Computed values

formula & space group & case & theory & γ_surf [J/m²] \\
\hline
orthorhombic TaNb3C4 (2 0 1) surface & Cmmm & - & DFT (r2SCAN) & 1.59 \\
orthorhombic SrAl2SiO3N2 (0 1 0) surface & P212121 & - & DFT (r2SCAN) & 1.45 \\
cubic BiMg2O4 (1 0 0) surface & Fd-3m & - & DFT (r2SCAN) & 1.04 \\
TaNb3 & Fm-3m & (210) surface & DFT (r2SCAN) & 2.48 \\